First-principles data

We ran r2SCAN with semicore states on an O atom (bonded to 4 In at 2.11 to 2.36 Å) in amorphous indium gallium zinc oxide with an atomic ratio of In:Ga:Zn = 10:1:1 (non-defective cell, melt-quench realization 4) (remark: such values missed their lab check; a learned potential made the glass) and found that its C_Q(¹⁷O) is 2.64 MHz.
We ran RPBE on rescaled rev-vdW-DF2 geometries on Ta in place of one Si atom 2.7 Å below the Si-terminated hexagonal MoSi2(10-11) surface (remark: the same calculation in rev-vdW-DF2 missed its lab check on pure metals) and found that its ΔE_sub (Ta from Ta(s), Si to Si(s)) is 1.26 eV and its energy change on moving the impurity to this site from an equivalent site 4.5 Å below the surface is -0.44 eV.
When one CH4 molecule in amorphous SiOCN network in which 11% of the atoms are hydrogen (simulation cell Si40O40N18C10H14) (at one cell's bottleneck, in a ring of 11 Si, 2 C, 2 N and 7 O atoms, centred 2.29 Å from the nearest atom of the undisturbed glass, closest contact H to H 1.88 Å, at the transition state) is calculated with r2SCAN+rVV10 (remark: the glass is a bond-switching model), the sum of the net Bader charges of the molecule's atoms is 0.02 e, the maximum intramolecular bond distance is 1.091 Å, the max. glass-atom displacement is 0.22 Å and the glass-network distortion energy ΔE_dist is 0.13 eV.
We ran GGA-PBEsol on the band of the antisymmetric C-H stretch of CH3 bonded to N (the lower in wavenumber of 2 such; 2 modes per cell) at the reacting site after the step O-H* + SiMe2(NMe2)2 → O-SiMe(NMe2)2* + CH4 on (101)-oriented alpha-cristobalite SiO2 with 4.9 Q3 Si-OH surface sites per nm² (in-plane cell area of 1.6 nm²) (remark: the product may have lower forms) and found that its average length of the stretching bonds is 1.110 Å.
We ran ωB97M-V//ωB97X-D3(BJ) on gaseous RuMeCl3⁺ (doublet, cation of: trichloro(methyl)ruthenium) and found that its ΔEel(doublet → quartet) is 0.16 eV.
When bismuth substituting for lanthanum (BiLa) in A-lanthana (global-minimum configuration found for each charge state) is calculated with r²SCAN (remark: not checked against measurements), the lowest eigenvalue of the elastic dipole tensor in charge state +2, with the Fermi level at the VBM (positive for lattice expansion) is -3.1 eV, the second-largest principal value of the elastic dipole tensor Pij at q = +2 with the Fermi level at the valence band edge (positive sign for expansion) is -3.1 eV and the P_max(q = +2, EF = E_VBM), largest eigenvalue of the elastic dipole tensor (positive = expansion) is 7.5 eV.
When gaseous BaS (name: barium monosulfide) is calculated with B2GP-PLYP-D3(BJ)//ωB97X-D3(BJ) (remark: not checked against measurements), the vertical ionization potential is 6.57 eV, the adiabatic ionization potential is 6.31 eV, the vertical electron affinity EA_v is 0.72 eV, the AEA is 0.82 eV and the vertical electron detachment energy of the anion is 0.80 eV.
When a Si atom (bonded to 5 O at 1.71 to 1.90 Å and 1 N at 1.98 Å; bonded to the added O; 2.1 Å into the amorphous SiO2 from the electrode's outer plane) at interstitial O (2.0 Å into the amorphous SiO2 from the electrode's outer plane) in a stack of TiN(001)/a-SiO2/TiN(001) (+1.7 O/nm²) is calculated with LAK ΔSCF on r2SCAN geometries (remark: atoms' shifts narrowly missed their lab check; one small model of the interface; the frozen core made Si's shifts 12% too large in test molecules), the Si 2p core-level shift relative to the same atom in the defect-free structure is -0.17 eV.
When Pca2₁ ZrO2 with 6.25% Er on cation sites, compensated by vacancies on 1.56% of O sites (zero stress, single Zr30Er2O63 SQS, homogeneous polarization switching via the tetragonal phase) is calculated with r²SCAN (remark: the same calculation in r2SCAN+rVV10 missed its lab check; real films switch at far lower fields), the theoretical intrinsic coercivity from the steepest slope of the polarization-reversal path, forward is 7.5 MV/cm and the backward-switching intrinsic Ec, from the steepest gradient of the energy–polarization path is 6.0 MV/cm.
When a Ga atom (bonded to 5 O; 3.77 Å from the defect) at an O vacancy holding one H (charge -1; as H on metal; the missing O was bonded to 4 In; nearest metals Ga at 1.7 Å, In at 1.7 Å, In at 1.8 Å, In at 3.2 Å and Zn at 3.6 Å) in amorphous indium gallium zinc oxide with an atomic ratio of In:Ga:Zn = 4:1:1 is calculated with LAK on r2SCAN geometries (remark: such values missed their lab check; a learned potential made the glass; it may ionize in a larger cell; metals trap two of the electrons, and in HSE06 such forms are almost never as stable as charge +1), the nuclear quadrupole coupling constant C_Q of ⁷¹Ga is -15.1 MHz.
We ran GGA-PBEsol on tetragonal palladium cadmium selenide Pd5CdSe (#123) (relaxed using the r2SCAN functional) and found that its Sharvin conductance per unit area through the (001) plane is 0.297 ×10¹⁵ S/m², its Sharvin conductance per unit area through the (100) plane is 0.276 ×10¹⁵ S/m², its Sharvin conductance per unit area through the (110) plane is 0.288 ×10¹⁵ S/m², its Sharvin conductance per unit area through the (101) plane is 0.294 ×10¹⁵ S/m² and its Sharvin conductance per unit area through the (111) plane is 0.291 ×10¹⁵ S/m².
When Al(CH3)2Cl/Mo(111) is calculated with rev-vdW-DF2 (remark: this method missed its lab check), the ΔE_ads (negative for stable adsorption) is -3.28 eV and the formation energy referenced to solid Al and gas-phase CH4, HCl and H2 is -3.13 eV.
We ran harmonic transition-state theory on RPBE//rev-vdW-DF2 on the reaction NH2* + O* → NH* + OH* on Si-terminated Mo3Si(110) (remark: a lower minimum lies just before the saddle) and found that its log10 k_fwd (s⁻¹ per site, unit coverages) at 200 °C is 6.6, its log10 k_fwd (s⁻¹ per site, unit coverages) at 300 °C is 7.7 and its log10 k_fwd (s⁻¹ per site, unit coverages) at 400 °C is 8.6.
We ran ωB97X-D3(BJ) on the gas-phase formation of Al(NH2NH)(CH3)2 and H2 from AlH(CH3)2 and N2H4 by protonolysis and found that its Al-N bond length in the first product (bond formed by the reaction) is 1.84 Å, its Mayer bond order between the newly bonded Al and N atoms in the first product is 1.37, its Hirshfeld partial charge on the Al atom of the first product is 0.52 e, its bond length d_H-H (new bond in product 2) is 0.76 Å and its Mayer bond index for the second product's new H-H bond is 1.00.
We ran r2SCAN+rVV10 on rescaled r2SCAN geometries on interstitial hydrogen diffusion in tetragonal dititanium nitride (#136) (remark: not checked against measurements) and found that its classical energy barrier to three-dimensional migration (no ZPE) is 0.92 eV and its 3D diffusion barrier with r2SCAN zero-point correction is 0.94 eV.
We ran r2SCAN-D4/SMD//B3LYP-D4 on the aqueous cleavage of the Si-Si bond of SiH2(OH)-SiH3 (a cluster model of silicon) by water (3 further explicit waters, in pure water, direct path with no adduct) (remark: this method missed its lab check; in ωB97M-V/SMD it lies below a neighboring minimum, so is no barrier from that side) and found that its Gibbs free energy change from the isolated reactants to the second transition state (involving 2 H transfers) at 25 °C is 61.4 kJ mol⁻¹.
We ran RPBE + transition-state theory with r2SCAN vibrations on an aluminum vacancy (VAl) in hexagonal Al-W compound Al5W (#182) (remark: the same calculation in r2SCAN missed its lab check on diffusion in compounds) and found that its log10 of the defect diffusivity in the basal plane in cm²/s at 300 °C is -7.0.
When nitrogen substituting for oxygen in amorphous indium gallium zinc oxide (In:Ga:Zn = 1:1:2) (site-averaged) is calculated with DD-PBE0 (remark: a learned potential made the glass; not checked against measurements, and a related check on crystals missed), the transition level ε(+/-) measured down from the CBM is 1.47 eV and the transition level ε(+/-) measured from the VBM is 2.01 eV.
When the reaction O-SiMe2(NMe2)* + H2O → O-SiMe2(OH)* + HNMe2 (co-reactant's ligand exchange; following O-H* + SiMe2(NMe2)2 → O-SiMe2(NMe2)* + HNMe2; the grafted Si is bonded to one O of the surface) on monoclinic HfO2(-111) ALD starting surface with 2.3 terminal hydroxyls and 2.3 bridging hydroxyls (OH) per nm² (A = 1.31 nm² per surface cell) is calculated with transition-state theory on ωB97M-V//r2SCAN+rVV10 (remark: r2SCAN+rVV10 missed its lab check on barriers; a higher saddle may lie on the way; the barrier may be largely the molecule's release from another site), the log10 of the reaction rate per free site in s⁻¹ from the gas at 1 Torr and 300 °C is -11.5, the log10 of the reaction rate per free site in s⁻¹ from the gas at 1 Torr and 400 °C is -9.7, the log10[k(100 °C)/s⁻¹], starting from the adsorbed state is -23.1, the log10[k(200 °C)/s⁻¹], starting from the adsorbed state is -15.6, the log10[k(300 °C)/s⁻¹], starting from the adsorbed state is -10.7 and the log10[k(400 °C)/s⁻¹], starting from the adsorbed state is -7.3.
When the reaction Sc* + 3 F* + 2 Al(CH3)3(g) → Sc vacancy + ScF(CH3)2(g) + 2 AlF(CH3)2(g) at a top Sc atom (originally bonded to 5 F) on ScF3(100) at its fivefold site (1.62 nm² cell) is calculated with rev-vdW-DF2//r2SCAN+rVV10 (remark: r2SCAN+rVV10 missed its lab check on which materials etch; the vacancy's form may be peculiar to r2SCAN+rVV10), the overall reaction energy, normalized per atom removed is 6.12 eV.
When the band of the scissor of NH2 bonded to two Si (one mode per cell) at the reacting site after the step N-MoF5* + N2H4 → N-MoF4(NHNH2)* + HF (earlier: MoF6 binds at N-H and loses F as HF; one surface proton had also moved) on (0001) surface of β-Si3N4 bearing 6.0 NH2 and 6.0 NH per square nanometer (in-plane cell area of 1.5 nm²) is calculated with GGA-PBEsol (remark: such values missed their lab check in r2SCAN+rVV10; the product may have lower forms), the ν̃_harm is 1517 1/cm.
When bond scission in a free SnCl4(NH3) molecule to form SnCl4 and NH3 is calculated with r2SCAN-D4//ωB97X-D3(BJ) (remark: not checked against measurements), the BDE(0 K) is 0.66 eV.
When V_O at the 180° (010) domain wall in orthorhombic Pca2_1 ZrO2 (locally Pbca wall with tetragonal-mode reversal but no polar-layer shift, moving with O going through the metal plane, one q = 0 defect per 54 Å² of wall, located at (0.25, 0.75, 0.25) in the non-polar parent cell, 3-fold O site) is calculated with r2SCAN+rVV10 (remark: not checked against measurements), the Ea for the wall step through the defect, easier direction is 0.561 eV, the energy barrier for the DW to step through the point defect, hard direction of motion is 0.623 eV, the ΔE_barrier for the DW to pass the defect, overall, easier direction is 0.703 eV, the largest overall uphill energy for the domain wall to get past the defect, harder of the two directions is 0.719 eV and the ΔE‡ for motion of the undefected domain wall, same area of wall is 0.656 eV.
We ran HSE06 (partly with r2SCAN force constants) + T-matrix and Boltzmann transport on phosphorus substituting for silicon (PSi) in 3C-silicon carbide (charge +1, defect conc. 1E20 cm-3, w/o free-carrier scattering) (remark: the same calculation in r2SCAN missed its lab check on dopants that give free carriers; the defect's scattering is probably a little low) and found that its κL (300 K, defect IFC perturbation only) is 505 W/m·K.
When a single gas-phase pair of neutral F and Ge atoms (lowest electronic state found, classical scattering, repulsive part of the potential, vs. center-of-mass energy) is calculated with scalar-relativistic PBE0 (remark: not checked against measurements), the momentum-transfer cross section at 100 eV is 2.53 Å², the momentum-transfer cross section at 300 eV is 1.51 Å², the momentum-transfer cross section at 1000 eV is 0.710 Å² and the momentum-transfer cross section at 3000 eV is 0.322 Å².
When gaseous Sn(tBu)⁻ (triplet, anion of: (tert-butyl)tin) is calculated with r2SCAN-D4//ωB97X-D3(BJ) (remark: the singlet is spin-contaminated, so the true gap is probably about twice this), the electronic energy difference (singlet minus triplet) is 0.20 eV.
We ran ωB97X-D3(BJ) on the gas-phase reaction WF6 + cyclo[OSiH2OSiH2] → W(OSiH2OSiH2F)F5 (second reactant: a molecular model of a siloxane ring of two Si; surface modeled: silica) and found that its activation entropy ΔS‡ at 298 K and 1 bar for the singlet pathway from isolated reactants is -160.5 J/(mol K) and its zero-point energy correction to the activation enthalpy from separated reactants (singlet pathway) is 6.2 kJ mol⁻¹.
We ran r²SCAN on an In atom (bonded to 5 O; 2.63 Å from the defect) at interstitial H (charge -1; as H on metal; nearest metals Ga at 1.6 Å, In at 2.6 Å, Zn at 2.7 Å, In at 3.4 Å and Ga at 3.6 Å) in low-density a-InGaZnO4 (ρ = 4.75 g/cm³) (remark: not checked against measurements; a learned potential made the glass; usually not the lowest form at this charge; without the cell's charged background, about 0.2 eV higher per unit of positive charge; with the core hole its sign may differ) and found that its ΔEB(In 1s, initial state) with respect to the pristine-film In average is -0.13 eV and its initial-state In 1s core-level binding energy shift relative to the same atom in the defect-free structure is -0.07 eV.
When a lone Ti ad-atom on Cu(110) is calculated with r2SCAN+rVV10 (remark: this method missed its lab check on metal adatoms; one such structure, met by chance), the adsorption energy of the atom from vacuum, after it has incorporated into or reconstructed the surface is -4.216 eV.
When P42/mnm SnO2 containing 5.7×10²⁰ Nb atoms/cm³ in place of 2.08% of the Sn atoms (periodic neutral impurities, r2SCAN lattice of the undoped host, spin-orbit coupling neglected) is calculated with r²SCAN (remark: not checked against measurements; dopant states pin the Fermi level, so the carrier count is an estimate), the v_doped/v_undoped (conduction band velocity, supercell folding corrected, at the filling level for one electron per dopant) is 0.97, the spectral weight retained by the unfolded CB at the energy that one electron per dopant would fill it to is 97 %, the Nb character of the conduction band at the Fermi level corresponding to one electron per dopant is 0.4 % and the replaced-atom character of the undoped conduction band at the energy corresponding to a filling of one electron per dopant is 1.1 %.
We ran r2SCAN+rVV10 on O on B's site beside an adatom of H in free-standing monolayer h-BN (remark: the same atoms are lower as another defect; such values missed their lab check) and found that its transition level ε(+/0) measured from the VBM is -0.52 eV, its ε(+1/0) vs. vacuum is -6.56 eV, its transition level ε(0/-) measured from the VBM is 3.47 eV and its ε(0/-1) vs. vacuum is -2.57 eV.
When a Ga atom (neighbours O at 1.89, 1.91, 1.91, 1.93 and 2.08 Å; nearest metal Ga at 2.81 Å; 4.93 Å from the defect) at an O vacancy (charge +1; the missing O was bonded to 1 In, 1 Ga and 1 Zn; nearest metals Ga at 1.9 Å, Zn at 2.3 Å, In at 2.5 Å, Ga at 3.2 Å and Zn at 3.2 Å) in amorphous indium gallium zinc oxide with an atomic ratio of In:Ga:Zn = 1:2:1 is calculated with HSE06 on r2SCAN geometries (remark: a learned potential made the glass; this form is never the stable one in HSE06), the integrated s spin density within the atom's PAW sphere is 0.004 electrons, the p spin population ρp inside the atom's PAW sphere is 0.004 electrons and the on-site d spin population (PAW sphere) is 0.001 electrons.